DFT results

[DFT-PBEsol] monoclinic Rb₂MnF₄ (rubidium manganese fluoride) (#12), Bi_Mn, 1 out of 4 (remark: doubtful: it relaxed to a cell whose proportions differ from the given one's by over 8%): substitution energy E_sub = 2.62 eV